Computed values

r2SCAN meta-GGA predicts that Hg2 Pt5 Ti1 in P4/mmm has a magnetic moment of 0.00 μB/atom.
HSE06 hybrid DFT gives As2 Ge5 Zn1 in P-4m2 a magnetic moment of 0.00 μB/atom.